First-principles data

[transition-state theory on optB88-vdW//r2SCAN+rVV10] amorphous HfO2 with 6.7 OH/nm², reaction [C4H9S]* + Hf(NMe2)4 → NMe2* + [C4H9S]Hf(NMe2)3 (Hf(NMe2)4 = tetrakis(dimethylamido)hafnium) at a full inhibitor layer of butanethiol (bound by BuSH + OH* → C4H9S* + H2O; 3.3 per nm²), less one molecule per cell,, at a gas pressure of 10 Pa, in a 1.19 nm² simulation cell (remark: not checked against measurements; from a constrained structure, not a true saddle; one patch of a glass that a learned potential made; the products lie above the transition state; the top may be a constrained point on the way into the layer; with estimated vibrations): log10(k/s⁻¹) from the adsorbed state at 250 °C = 9.6
[transition-state theory on HSE06-D3(BJ)//r2SCAN+rVV10] amorphous Al2O3 with 7.2 OH per nm², reaction O-H* + AlMe2(OiPr) → O-AlMe2* + iPrOH (AlMe2(OiPr) = isopropoxodimethylaluminium) at a full inhibitor layer of acetylacetone (enol) (bound by Hacac + OH* → C5H7O2* + H2O; 3.6 per nm²), 1.11 nm² cell, gas at 10 Pa (remark: not checked against measurements; one patch of a glass that a learned potential made; the slab has a lower form; with estimated vibrations): log10(r_net / s⁻¹) per site at 150 °C, competing reactions neglected = -13.6, log10(r_net / s⁻¹) per site at 250 °C, competing reactions neglected = -10.6, log10(r_net / s⁻¹) per site at 350 °C, competing reactions neglected = -9.3
[PBEsol + defect scattering theory] Ir (Fm-3m), Cl on Ir's site: dilute-limit defect resistivity per at.% = 5.13 μΩ cm per at.%
[RPBE at r2SCAN's lattice] beta-Si3N4, substitutional C impurity at the N site (CN), charge +1, C3 symmetry, atom: the defect's C, with 1 N and 3 Si as neighbours: highest single-atom vibrational wavenumber with all other atoms frozen = 803 cm^-1
[ωB97M-V//ωB97X-D3(BJ)] gas-phase oxygen transfer Ir(acac)(CO)2 + N2O → IrO(acac)(CO)2 + N2, acac: acetylacetonate (remark: this method missed its lab check on activation energies): singlet TS enthalpy at 298 K with respect to the isolated reactants (step 1 of 2) = 178.7 kJ/mol
[scalar-relativistic r2SCAN] Sc + Pt system (two neutral atoms in free space), lowest-energy electronic state found: highest occupied orbital eigenvalue εH at 1.3 Å = -2.85 eV, highest occupied orbital eigenvalue εH at 1.4 Å = -3.06 eV, highest occupied orbital eigenvalue εH at 1.5 Å = -3.16 eV, highest occupied orbital eigenvalue εH at 1.6 Å = -3.27 eV, highest occupied orbital eigenvalue εH at 1.8 Å = -3.49 eV, highest occupied orbital eigenvalue εH at 2 Å = -3.73 eV
[r2SCAN-D4/SMD//B3LYP-D4] wet-etch step in which H3PO4 in water breaks the Ge-Te bond of the GeTe cluster model GeH2(OH)-TeGeH3, explicit solvation by 3 extra waters, 1 molar etchant, direct channel, not via an adduct (remark: this method missed its lab check; the vibrations don't confirm a saddle): Gibbs free energy of the transition state (Ge–O formation, Ge–Te cleavage) relative to the separated reactants at 25 °C = 68.9 kJ/mol
[B2GP-PLYP-D3(BJ)//ωB97X-D3(BJ)] the gas-phase dissociative electron attachment e⁻ + VO2F → VO2⁻ + F (remark: not checked against measurements): thermochemical threshold at 0 K = 4.35 eV